Cu1 Mn1 Ti4 (P4/mmm, no. 123), Ti-site Hf (Hf_Ti) (13-fold site), on 1 of 16 sublattice sites
functional: r2SCAN meta-GGA
density of states N(E) averaged over approximately E_F ± 0.4 eV: 1.252 states/eV per atom

Ga1 Pd12 Sb3 (P4/mmm, no. 123), neutral Ga antisite on the Pd site (Ga_Pd) (site 1 of 5), supercell of 32 atoms
functional: N12
density of states N(E) averaged over approximately E_F ± 0.4 eV: 0.560 states/eV per atom

Cr2 Pd9 Sb1 (P4/mmm, no. 123), neutral interstitial C (Cᵢ), supercell of 24 atoms
functional: revTPSS
density of states N(E) averaged over approximately E_F ± 0.4 eV: 0.788 states/eV per atom
spin polarization near the Fermi level: 52.12 %
total spin magnetic moment of the cell: 13.71 μB
maximum atom-resolved spin moment: 3.321 μB

Ca1 Pd2 Zn2 (P4/mbm, no. 127), Pd-site Pt (Pt_Pd), on 1 of 12 sublattice sites
functional: r2SCAN+SOC
density of states N(E) averaged over approximately E_F ± 0.4 eV: 0.317 states/eV per atom

Rh4 Sb1 Sn3 Sr2 (C222, no. 21), Sn-site Al (Al_Sn) (5-fold site), on 1 of 9 sublattice sites
functional: HISS
density of states N(E) averaged over approximately E_F ± 0.4 eV: 0.355 states/eV per atom

O6 Rh2 W1 (P4₂/mnm, no. 136)
functional: rMS-RPBEl
density of states N(E) averaged over approximately E_F ± 0.4 eV: 0.234 states/eV per atom

Te4 Zr5 (I4/m, no. 87), Te-site Se (Se_Te), on 1 of 12 sublattice sites
functional: r2SCAN+SOC
density of states N(E) averaged over approximately E_F ± 0.4 eV: 0.632 states/eV per atom

Cu2 Ga2 Mg1 Sc1 (P-3m1, no. 164), neutral vacant Mg site (Va_Mg), supercell of 36 atoms
functional: r2SCAN+rVV10
density of states N(E) averaged over approximately E_F ± 0.4 eV: 0.444 states/eV per atom

Al3 Ge2 La3 Rh1 (P31m, no. 157), neutral Al antisite on the Ge site (Al_Ge), supercell of 27 atoms
functional: BEEF-vdW
density of states N(E) averaged over approximately E_F ± 0.4 eV: 0.502 states/eV per atom

Ba2 Ca1 Mg3 (P4/mmm, no. 123)
functional: DFT (PBEsol)
density of states N(E) averaged over approximately E_F ± 0.4 eV: 0.930 states/eV per atom

Co5 Ni1 Pd4 (P3m1, no. 156), Co-site Pt (Pt_Co) (site 3 of 5), dopant: Pt, 20%
functional: LDA (VWN)
density of states N(E) averaged over approximately E_F ± 0.4 eV: 1.153 states/eV per atom
spin polarization near the Fermi level: -58.36 %
total spin magnetic moment of the cell: 9.593 μB
maximum atom-resolved spin moment: 1.974 μB

C5 Hf1 Nb3 W1 (R3m, no. 160)
functional: r2SCAN+D3(BJ)-ATM+SOC
density of states N(E) averaged over approximately E_F ± 0.4 eV: 0.314 states/eV per atom

As1 In5 P4 (C2/m, no. 12), neutral interstitial O (Oᵢ), supercell of 30 atoms
functional: DFT-LDA
density of states N(E) averaged over approximately E_F ± 0.4 eV: 0.402 states/eV per atom

Rh6 Ta1 V1 (P4/mmm, no. 123), Ta-site Hf (Hf_Ta), on 1 of 4 sublattice sites
functional: HSE12s
density of states N(E) averaged over approximately E_F ± 0.4 eV: 0.400 states/eV per atom

Nb2 S8 Ta1 W1 (Imm2, no. 44)
functional: GFN1-xTB (tight binding)
density of states N(E) averaged over approximately E_F ± 0.4 eV: 0.700 states/eV per atom

Hf5In (P-62m)
functional: BEEF-vdW
density of states N(E) averaged over approximately E_F ± 0.4 eV: 0.834 states/eV per atom

Al3 Ba2 (P-1, no. 2)
functional: DFT (PBEsol)
density of states N(E) averaged over approximately E_F ± 0.4 eV: 0.629 states/eV per atom

Cu8 Mg3 Y1 (Cm, no. 8)
functional: DFT (PBEsol)
density of states N(E) averaged over approximately E_F ± 0.4 eV: 0.457 states/eV per atom

N1 O1 Zr6 (P-31c, no. 163), neutral vacant Zr site (Va_Zr), supercell of 32 atoms
functional: r2SCAN meta-GGA
density of states N(E) averaged over approximately E_F ± 0.4 eV: 0.709 states/eV per atom

TaNbNi (Fddd)
functional: SG4
density of states N(E) averaged over approximately E_F ± 0.4 eV: 1.059 states/eV per atom

Cu1 Hf3 Zn8 (Cm, no. 8), neutral interstitial N (Nᵢ), supercell of 36 atoms
functional: DFT (PBEsol)
density of states N(E) averaged over approximately E_F ± 0.4 eV: 0.514 states/eV per atom

Ir2 La1 Ta2 (I4/mmm, no. 139), Ir-site Ni (Ni_Ir), dopant: Ni, 25%
functional: DFT-LDA
density of states N(E) averaged over approximately E_F ± 0.4 eV: 0.783 states/eV per atom

Mg2 Sc1 Sn1 (P4/mmm, no. 123), neutral Sc antisite on the Sn site (Sc_Sn), supercell of 32 atoms
functional: DFT (PBEsol)
density of states N(E) averaged over approximately E_F ± 0.4 eV: 0.572 states/eV per atom

La2ScAg (P4mm), neutral Ag-on-Sc antisite, 32-atom cell
functional: r2SCAN+SOC
density of states N(E) averaged over approximately E_F ± 0.4 eV: 1.247 states/eV per atom

CdPbAsSb (I212121)
functional: revTPSS
density of states N(E) averaged over approximately E_F ± 0.4 eV: 0.183 states/eV per atom

MnB (Cmcm), Fe substituting for Mn, 1 in 12
functional: HSE06 hybrid DFT
density of states N(E) averaged over approximately E_F ± 0.4 eV: 0.265 states/eV per atom
spin polarization near the Fermi level: -24.69 %
total spin magnetic moment of the cell: 34.53 μB
maximum atom-resolved spin moment: 3.257 μB

FeAl5 (P21/m), neutral Fe interstitial, 36-atom cell
functional: SG4
density of states N(E) averaged over approximately E_F ± 0.4 eV: 0.431 states/eV per atom

Cu1 Sc2 Y1 (Cmcm, no. 63), neutral Sc antisite on the Y site (Sc_Y), supercell of 32 atoms
functional: vdW-DF2
density of states N(E) averaged over approximately E_F ± 0.4 eV: 1.237 states/eV per atom

IrCuAl2 (Cmme), Sn substituting for Al (12-fold site), 1 in 24
functional: DFT-LDA
density of states N(E) averaged over approximately E_F ± 0.4 eV: 0.146 states/eV per atom

Cu1 Ga1 Si2 Sr1 (I-4m2, no. 119), neutral Cu antisite on the Si site (Cu_Si), supercell of 25 atoms
functional: r2SCAN-L
density of states N(E) averaged over approximately E_F ± 0.4 eV: 0.244 states/eV per atom

AuAg12Sn3 (Amm2)
functional: r2SCAN meta-GGA
density of states N(E) averaged over approximately E_F ± 0.4 eV: 0.276 states/eV per atom

1T-VSe2 (P-3m1)
functional: HSE06+D3(BJ)
density of states N(E) averaged over approximately E_F ± 0.4 eV: 0.352 states/eV per atom
spin polarization near the Fermi level: 83.74 %
maximum atom-resolved spin moment: 1.312 μB